DFT results

stannite CuZn2InS4 (space group I-42m) (temperature: 300, mass of: S, mass: 30.0) was studied in Boltzmann equation in r2SCAN, with S's mass set to 30, where its directionally averaged κ_L at 300 K from the r2SCAN phonon BTE with one element's mass altered equals 13.65 W/m-K, its lattice thermal conductivity along the most conductive direction at 300 K (BTE, r2SCAN, atomic mass of one element changed) equals 13.67 W/m-K, its r2SCAN BTE phonon thermal conductivity κ_ph in the direction of poorest heat conduction at 300 K, with one element assigned a different mass equals 13.60 W/m-K, its κ_lat anisotropy ratio (max/min) at 300 K from the r2SCAN phonon BTE with mass substitution on a single element equals 1.00, its direction-averaged κ_L at 300 K without isotope scattering (r2SCAN phonon BTE, modified atomic mass for one element) equals 13.86 W/m-K and its average phonon linewidth-to-frequency ratio at 300 K from the r2SCAN Boltzmann transport equation with the mass of one element modified equals 1.30 %.
ordered Hg₀.₂₅Cd₀.₇₅S (space group No. 31) (temperature: 300, mass of: Hg, mass: 112.4) was studied in Boltzmann equation in r2SCAN, with Hg's mass set to 112.4, where its directionally averaged κ_L at 300 K from the r2SCAN phonon BTE with one element's mass altered equals 3.33 W/m-K, its lattice thermal conductivity along the most conductive direction at 300 K (BTE, r2SCAN, atomic mass of one element changed) equals 3.49 W/m-K, its r2SCAN BTE phonon thermal conductivity κ_ph in the direction of poorest heat conduction at 300 K, with one element assigned a different mass equals 3.15 W/m-K, its κ_lat anisotropy ratio (max/min) at 300 K from the r2SCAN phonon BTE with mass substitution on a single element equals 1.11, its direction-averaged κ_L at 300 K without isotope scattering (r2SCAN phonon BTE, modified atomic mass for one element) equals 3.38 W/m-K and its average phonon linewidth-to-frequency ratio at 300 K from the r2SCAN Boltzmann transport equation with the mass of one element modified equals 1.86 %.
Within Boltzmann equation in r2SCAN+rVV10, with Ge's mass set to 28.1, orthorhombic magnesium germanium nitride (space group No. 33) (temperature: 300, mass of: Ge, mass: 28.1) is found to have a directionally averaged κ_L at 300 K from the r2SCAN phonon BTE with one element's mass altered of 78.85 W/m-K, a lattice thermal conductivity along the most conductive direction at 300 K (BTE, r2SCAN, atomic mass of one element changed) of 80.37 W/m-K, a r2SCAN BTE phonon thermal conductivity κ_ph in the direction of poorest heat conduction at 300 K, with one element assigned a different mass of 77.92 W/m-K, a κ_lat anisotropy ratio (max/min) at 300 K from the r2SCAN phonon BTE with mass substitution on a single element of 1.03, a direction-averaged κ_L at 300 K without isotope scattering (r2SCAN phonon BTE, modified atomic mass for one element) of 85.23 W/m-K and an average phonon linewidth-to-frequency ratio at 300 K from the r2SCAN Boltzmann transport equation with the mass of one element modified of 0.35 %.
Within Boltzmann equation in r2SCAN, with Ta's mass set to 112.4, sulvanite-type copper tantalum sulfide (space group No. 215) (temperature: 300, mass of: Ta, mass: 112.4) is found to have a directionally averaged κ_L at 300 K from the r2SCAN phonon BTE with one element's mass altered of 4.67 W/m-K, a lattice thermal conductivity along the most conductive direction at 300 K (BTE, r2SCAN, atomic mass of one element changed) of 4.67 W/m-K, a r2SCAN BTE phonon thermal conductivity κ_ph in the direction of poorest heat conduction at 300 K, with one element assigned a different mass of 4.67 W/m-K, a κ_lat anisotropy ratio (max/min) at 300 K from the r2SCAN phonon BTE with mass substitution on a single element of 1.00, a direction-averaged κ_L at 300 K without isotope scattering (r2SCAN phonon BTE, modified atomic mass for one element) of 4.71 W/m-K and an average phonon linewidth-to-frequency ratio at 300 K from the r2SCAN Boltzmann transport equation with the mass of one element modified of 2.32 %.